Simulation summary

[DFT (LDA)] Bi2SSb4Te8 [Cm], 2D form, 2 ML: ionization potential = 5.15 eV
[hybrid DFT (HSE06)] CaAl2Se4, (100) film, about 7 Å thick (on the ordered crystal's own axes), with S for the outermost Se: ionization potential = 7.02 eV
[TASK] LiRhS2 [P-3m1], (10-10) surface, 9.3 Å film: ionization potential = 5.25 eV
[r2SCAN+D3(BJ)-ATM] (10-10) CsI3V surface [P6_3/mmc], 13.8 Å thick film (remark: not the ground state): ionization potential = 3.85 eV
[WC] (110) BBiS4Sr surface [C2/m], 11.2 Å thick film: ionization potential = 5.37 eV
[DFT (PBEsol)] (110) Cu2HfSe2Te surface [C2/m], 11.5 Å thick film: ionization potential = 5.27 eV
[rVV10] Ag2WSe4 [I-42m], sheet, 2 layers: ionization potential = 5.27 eV
[r2SCAN+D3(BJ)] MoS2Se2W [C2/m], 2D form, 1 ML (remark: doubtful): ionization potential = 5.39 eV
[DFT (PBEsol)] (010) Ca2S6SnZr surface [P2_1/c], 7.0 Å thick film: ionization potential = 5.88 eV
[r2SCAN+rVV10] KNa2P [Pmmn], (100) surface, 4.9 Å film: ionization potential = 2.57 eV
[WC] copper indium disulfide (CuInS2), (010) slab, thickness t ≈ 8 Å (ordered-cell indices), Te substitution at the outermost S sites: ionization potential = 5.24 eV
[DFT (r2SCAN)] (100) CuNiO2 surface [C2/m], 9.7 Å thick film (remark: doubtful): ionization potential = 5.06 eV
[TASK] (11-20) RbS2Sc surface [R-3m], 9.5 Å thick film: ionization potential = 4.22 eV
[hybrid DFT (HSE06)] Ca2NF [Fd-3m], (001) surface, 4.9 Å film: ionization potential = 3.33 eV
[DFT (r2SCAN)] ScNbO4 [C2/m], (110) surface, 11.1 Å film: ionization potential = 7.26 eV
[MVS] KRhTe2 [R3m], (11-20) surface, 10.2 Å film: ionization potential = 3.63 eV
[DFT (LDA)] (100) perovskite GaO3Y surface, 11.1 Å thick film: ionization potential = 6.63 eV
[PBEsol+D3] rubidium calcium trichloride (RbCaCl3) [R3c], (11-20) face, 11.3 Å thick film: ionization potential = 6.71 eV
[mBEEF] (100) GaIn2PSb2 surface [I-4m2], 8.7 Å thick film: ionization potential = 4.92 eV
[HSEsol] HfO6SiSn2 [R3], 2D form, 4 ML (remark: doubtful): ionization potential = 4.92 eV
[r2SCAN+D3(BJ)-ATM] AgZnInSe3 [Cm], (010) surface, 6.2 Å film: ionization potential = 5.71 eV
[DFT (PBEsol)] (010) N2S2Sr5 surface [C2/m], 4.9 Å thick film: ionization potential = 3.13 eV
[HSE06+D3] Pt3S4SeTe [R3], 2D form, 1 ML (remark: doubtful): ionization potential = 5.95 eV
[HISS] (100) Li2S4SiZn surface [I-4], 13.8 Å thick film: ionization potential = 7.44 eV